Computed values

| Compound | System | Theory | Remark | Log10 of the reaction probability per collision from the gas (300 °C, if the layer doesn't block it) |
|---|---|---|---|---|
| elementary step *N2H4 → 2 *NH2 on Mo(321) in the presence of 3.0 preadsorbed (CH3)3CN species per nm² | 1.67 nm² cell | harmonic transition-state theory on rev-vdW-DF2 | this method missed its lab check on clean surfaces' barriers; the layer has a lower arrangement that the search missed; the layer rearranges into a higher form than its reference, and a lower one may exist; the search may have missed a lower arrangement of the layer; any barrier to entering the layer is left out | 0.0 |
| reaction Ru(cymene)(chd)* → Ru(cyclo[CH2CHCHCHCHCH])(cymene)* + H* on Ru(10-15) precovered with 5.9 NH per nm² | 1.69 nm² cell, chd: 1,3-cyclohexadiene, cymene: p-cymene | harmonic transition-state theory on RPBE//rev-vdW-DF2 | the layer rearranges into a higher form than its reference, and a lower one may exist; the search may have missed a lower arrangement of the layer; may be too fast, as any rise to the separated fragments isn't counted | -24.6 |